Computed values

At the r²SCAN with spin–orbit coupling level, electrons as charge carriers in BaCuAs (space group P63/mmc) (remark: The undoped crystal's own electrons and holes change the coefficient by 10 μV/K or more up to 10²⁰ per cm³ at 300 K, up to 10²⁰ at 600 K and up to 10²¹ at 900 K, and the second set's often at heavier doping and lower temperature too. Those values, of which some even have their sign reversed, hang on the overlap, and on giving electrons and holes the same relaxation time. r2SCAN can close a real gap. HSE06 gives these bands a gap of 0.10 eV) shows a Seebeck coefficient at 300 K and a carrier concentration of 1e+18 cm⁻³ of -2 uV/K, a Seebeck coefficient at 300 K and a carrier concentration of 1e+19 cm⁻³ of -4 uV/K, a Seebeck coefficient at 300 K and a carrier concentration of 1e+20 cm⁻³ of -18 uV/K and a Seebeck coefficient at 300 K and a carrier concentration of 1e+21 cm⁻³ of -30 uV/K. According to r²SCAN with spin–orbit coupling, hole-type charge carriers in Sb2Te5 (space group C2/m) (remark: The undoped crystal's own electrons and holes change the coefficient by 10 μV/K or more up to 10¹⁹ per cm³ at 600 K and up to 10¹⁹ at 900 K, and the second set's often at heavier doping and lower temperature too. Those values, of which some even have their sign reversed, hang on the gap, and on giving electrons and holes the same relaxation time. r2SCAN usually makes a gap too narrow. HSE06 gives these bands a gap of 0.49 eV) has a Seebeck coefficient at 300 K and a carrier concentration of 1e+18 cm⁻³ of 422 uV/K, a Seebeck coefficient at 300 K and a carrier concentration of 1e+19 cm⁻³ of 233 uV/K, a Seebeck coefficient at 300 K and a carrier concentration of 1e+20 cm⁻³ of 86 uV/K and a Seebeck coefficient at 300 K and a carrier concentration of 1e+21 cm⁻³ of 23 uV/K. According to HSE06 with spin–orbit coupling, hole-type charge carriers in Y3Mg2Sb3O14 (space group R-3m) has a Seebeck coefficient at 300 K and a carrier concentration of 1e+18 cm⁻³ of 719 uV/K, a Seebeck coefficient at 300 K and a carrier concentration of 1e+19 cm⁻³ of 521 uV/K, a Seebeck coefficient at 300 K and a carrier concentration of 1e+20 cm⁻³ of 324 uV/K and a Seebeck coefficient at 300 K and a carrier concentration of 1e+21 cm⁻³ of 140 uV/K. At the HSE06 with spin–orbit coupling level, hole-type charge carriers in La3NbO7 (space group Pnma) shows a Seebeck coefficient at 300 K and a carrier concentration of 1e+18 cm⁻³ of 640 uV/K, a Seebeck coefficient at 300 K and a carrier concentration of 1e+19 cm⁻³ of 442 uV/K, a Seebeck coefficient at 300 K and a carrier concentration of 1e+20 cm⁻³ of 247 uV/K and a Seebeck coefficient at 300 K and a carrier concentration of 1e+21 cm⁻³ of 81 uV/K. At the HSE06 with spin–orbit coupling level, electrons as charge carriers in GaAl7N8 (space group Cm) shows a Seebeck coefficient at 300 K and a carrier concentration of 1e+18 cm⁻³ of -338 uV/K, a Seebeck coefficient at 300 K and a carrier concentration of 1e+19 cm⁻³ of -156 uV/K and a Seebeck coefficient at 300 K and a carrier concentration of 1e+20 cm⁻³ of -43 uV/K. At the r²SCAN with spin–orbit coupling level, hole-type charge carriers in tungstenite (WS2) (space group P63/mmc) (remark: The undoped crystal's own electrons and holes change the coefficient by 10 μV/K or more up to 10¹⁸ per cm³ at 900 K, and the second set's often at heavier doping and lower temperature too. Those values hang on the gap, and on giving electrons and holes the same relaxation time. r2SCAN usually makes a gap too narrow. HSE06 gives these bands a gap of 1.60 eV) shows a Seebeck coefficient at 300 K and a carrier concentration of 1e+18 cm⁻³ of 441 uV/K, a Seebeck coefficient at 300 K and a carrier concentration of 1e+19 cm⁻³ of 246 uV/K, a Seebeck coefficient at 300 K and a carrier concentration of 1e+20 cm⁻³ of 87 uV/K and a Seebeck coefficient at 300 K and a carrier concentration of 1e+21 cm⁻³ of 33 uV/K. At the r²SCAN with spin–orbit coupling level, electrons as charge carriers in CaZr(BO3)2 (space group R-3) shows a Seebeck coefficient at 300 K and a carrier concentration of 1e+18 cm⁻³ of -681 uV/K, a Seebeck coefficient at 300 K and a carrier concentration of 1e+19 cm⁻³ of -483 uV/K, a Seebeck coefficient at 300 K and a carrier concentration of 1e+20 cm⁻³ of -288 uV/K and a Seebeck coefficient at 300 K and a carrier concentration of 1e+21 cm⁻³ of -117 uV/K. According to r²SCAN with spin–orbit coupling, electrons as charge carriers in Bi2O3 (space group Pbcn) has a Seebeck coefficient at 300 K and a carrier concentration of 1e+18 cm⁻³ of -443 uV/K, a Seebeck coefficient at 300 K and a carrier concentration of 1e+19 cm⁻³ of -249 uV/K, a Seebeck coefficient at 300 K and a carrier concentration of 1e+20 cm⁻³ of -87 uV/K and a Seebeck coefficient at 300 K and a carrier concentration of 1e+21 cm⁻³ of -20 uV/K. According to r²SCAN with spin–orbit coupling, hole-type charge carriers in MgB4 (space group Pnma) (remark: The undoped crystal's own electrons and holes change the coefficient by 10 μV/K or more up to 10¹⁸ per cm³ at 600 K and up to 10¹⁹ at 900 K, and the second set's often at heavier doping and lower temperature too. Those values hang on the gap, and on giving electrons and holes the same relaxation time. r2SCAN usually makes a gap too narrow. HSE06 gives these bands a gap of 0.67 eV) has a Seebeck coefficient at 300 K and a carrier concentration of 1e+18 cm⁻³ of 361 uV/K, a Seebeck coefficient at 300 K and a carrier concentration of 1e+19 cm⁻³ of 174 uV/K and a Seebeck coefficient at 300 K and a carrier concentration of 1e+20 cm⁻³ of 48 uV/K. According to r²SCAN with spin–orbit coupling, hole-type charge carriers in HgCdS2 (space group Pna21) (remark: The undoped crystal's own electrons and holes change the coefficient by 10 μV/K or more up to 10¹⁹ per cm³ at 900 K, and the second set's often at heavier doping and lower temperature too. Those values hang on the gap, and on giving electrons and holes the same relaxation time. r2SCAN usually makes a gap too narrow. HSE06 gives these bands a gap of 1.33 eV) has a Seebeck coefficient at 300 K and a carrier concentration of 1e+18 cm⁻³ of 556 uV/K, a Seebeck coefficient at 300 K and a carrier concentration of 1e+19 cm⁻³ of 361 uV/K, a Seebeck coefficient at 300 K and a carrier concentration of 1e+20 cm⁻³ of 181 uV/K and a Seebeck coefficient at 300 K and a carrier concentration of 1e+21 cm⁻³ of 61 uV/K. According to HSE, hole-type charge carriers in DyPdSb (space group P63mc) has a Seebeck coefficient at 300 K and a carrier concentration of 1e+18 cm⁻³ of -13 uV/K, a Seebeck coefficient at 300 K and a carrier concentration of 1e+19 cm⁻³ of -11 uV/K and a Seebeck coefficient at 300 K and a carrier concentration of 1e+20 cm⁻³ of 15 uV/K. According to r²SCAN with spin–orbit coupling, electrons as charge carriers in benitoite-type BaZrSi3O9 has a Seebeck coefficient at 300 K and a carrier concentration of 1e+18 cm⁻³ of -687 uV/K, a Seebeck coefficient at 300 K and a carrier concentration of 1e+19 cm⁻³ of -489 uV/K, a Seebeck coefficient at 300 K and a carrier concentration of 1e+20 cm⁻³ of -292 uV/K and a Seebeck coefficient at 300 K and a carrier concentration of 1e+21 cm⁻³ of -98 uV/K. According to HSE06 with spin–orbit coupling, electrons as charge carriers in Sr2P2O7 (space group Pnma) has a Seebeck coefficient at 300 K and a carrier concentration of 1e+18 cm⁻³ of -406 uV/K, a Seebeck coefficient at 300 K and a carrier concentration of 1e+19 cm⁻³ of -215 uV/K and a Seebeck coefficient at 300 K and a carrier concentration of 1e+20 cm⁻³ of -70 uV/K. At the r²SCAN with spin–orbit coupling level, holes in AgRhSe2 (space group R-3m) (remark: The undoped crystal's own electrons and holes change the coefficient by 10 μV/K or more up to 10¹⁸ per cm³ at 300 K, up to 10²⁰ at 600 K and up to 10²⁰ at 900 K, and the second set's often at heavier doping and lower temperature too. Those values, of which some even have their sign reversed, hang on the gap, and on giving electrons and holes the same relaxation time. r2SCAN usually makes a gap too narrow. HSE06 gives these bands a gap of 0.70 eV) shows a Seebeck coefficient at 300 K and a carrier concentration of 1e+18 cm⁻³ of 523 uV/K, a Seebeck coefficient at 300 K and a carrier concentration of 1e+19 cm⁻³ of 421 uV/K, a Seebeck coefficient at 300 K and a carrier concentration of 1e+20 cm⁻³ of 229 uV/K and a Seebeck coefficient at 300 K and a carrier concentration of 1e+21 cm⁻³ of 70 uV/K. According to r²SCAN with spin–orbit coupling, hole-type charge carriers in CdZnSe2 (space group Cm) has a Seebeck coefficient at 300 K and a carrier concentration of 1e+18 cm⁻³ of 471 uV/K, a Seebeck coefficient at 300 K and a carrier concentration of 1e+19 cm⁻³ of 284 uV/K, a Seebeck coefficient at 300 K and a carrier concentration of 1e+20 cm⁻³ of 135 uV/K and a Seebeck coefficient at 300 K and a carrier concentration of 1e+21 cm⁻³ of 47 uV/K. At the r²SCAN with spin–orbit coupling level, hole-type charge carriers in LiTaO3 (space group Pnma) shows a Seebeck coefficient at 300 K and a carrier concentration of 1e+18 cm⁻³ of 694 uV/K, a Seebeck coefficient at 300 K and a carrier concentration of 1e+19 cm⁻³ of 497 uV/K, a Seebeck coefficient at 300 K and a carrier concentration of 1e+20 cm⁻³ of 304 uV/K and a Seebeck coefficient at 300 K and a carrier concentration of 1e+21 cm⁻³ of 141 uV/K. According to r²SCAN with spin–orbit coupling, holes in ZnO (space group R3m) (remark: The undoped crystal's own electrons and holes change the coefficient by 10 μV/K or more up to 10¹⁸ per cm³ at 900 K, and the second set's often at heavier doping and lower temperature too. Those values hang on the gap, and on giving electrons and holes the same relaxation time. r2SCAN usually makes a gap too narrow. HSE06 gives these bands a gap of 2.47 eV) has a Seebeck coefficient at 300 K and a carrier concentration of 1e+18 cm⁻³ of 634 uV/K, a Seebeck coefficient at 300 K and a carrier concentration of 1e+19 cm⁻³ of 438 uV/K, a Seebeck coefficient at 300 K and a carrier concentration of 1e+20 cm⁻³ of 252 uV/K and a Seebeck coefficient at 300 K and a carrier concentration of 1e+21 cm⁻³ of 102 uV/K. At the HSE06 with spin–orbit coupling level, electrons as charge carriers in CuAu-I InAlAs2 shows a Seebeck coefficient at 300 K and a carrier concentration of 1e+18 cm⁻³ of -204 uV/K, a Seebeck coefficient at 300 K and a carrier concentration of 1e+19 cm⁻³ of -67 uV/K and a Seebeck coefficient at 300 K and a carrier concentration of 1e+20 cm⁻³ of -45 uV/K. According to HSE06 with spin–orbit coupling, hole-type charge carriers in TiRuIrGa (space group F-43m) has a Seebeck coefficient at 300 K and a carrier concentration of 1e+18 cm⁻³ of 390 uV/K, a Seebeck coefficient at 300 K and a carrier concentration of 1e+19 cm⁻³ of 202 uV/K and a Seebeck coefficient at 300 K and a carrier concentration of 1e+20 cm⁻³ of 71 uV/K. According to r²SCAN with spin–orbit coupling, electrons as charge carriers in Na2BeB2O5 (space group C2/c) has a Seebeck coefficient at 300 K and a carrier concentration of 1e+18 cm⁻³ of -420 uV/K, a Seebeck coefficient at 300 K and a carrier concentration of 1e+19 cm⁻³ of -228 uV/K and a Seebeck coefficient at 300 K and a carrier concentration of 1e+20 cm⁻³ of -76 uV/K. At the HSE06 with spin–orbit coupling level, hole-type charge carriers in MgZn7Se8 (space group F-43m) shows a Seebeck coefficient at 300 K and a carrier concentration of 1e+18 cm⁻³ of 507 uV/K, a Seebeck coefficient at 300 K and a carrier concentration of 1e+19 cm⁻³ of 311 uV/K, a Seebeck coefficient at 300 K and a carrier concentration of 1e+20 cm⁻³ of 136 uV/K and a Seebeck coefficient at 300 K and a carrier concentration of 1e+21 cm⁻³ of 47 uV/K. According to HSE06 with spin–orbit coupling, hole-type charge carriers in CdInAsS (space group R3m) has a Seebeck coefficient at 300 K and a carrier concentration of 1e+18 cm⁻³ of 360 uV/K, a Seebeck coefficient at 300 K and a carrier concentration of 1e+19 cm⁻³ of 182 uV/K, a Seebeck coefficient at 300 K and a carrier concentration of 1e+20 cm⁻³ of 81 uV/K and a Seebeck coefficient at 300 K and a carrier concentration of 1e+21 cm⁻³ of 35 uV/K. At the r²SCAN with spin–orbit coupling level, holes in Ca2SnO4 (space group Cmce) shows a Seebeck coefficient at 300 K and a carrier concentration of 1e+18 cm⁻³ of 787 uV/K, a Seebeck coefficient at 300 K and a carrier concentration of 1e+19 cm⁻³ of 589 uV/K, a Seebeck coefficient at 300 K and a carrier concentration of 1e+20 cm⁻³ of 391 uV/K and a Seebeck coefficient at 300 K and a carrier concentration of 1e+21 cm⁻³ of 197 uV/K. According to r²SCAN with spin–orbit coupling, electrons as charge carriers in KMgSb (space group P4/nmm) has a Seebeck coefficient at 300 K and a carrier concentration of 1e+18 cm⁻³ of -379 uV/K, a Seebeck coefficient at 300 K and a carrier concentration of 1e+19 cm⁻³ of -191 uV/K, a Seebeck coefficient at 300 K and a carrier concentration of 1e+20 cm⁻³ of -64 uV/K and a Seebeck coefficient at 300 K and a carrier concentration of 1e+21 cm⁻³ of -47 uV/K.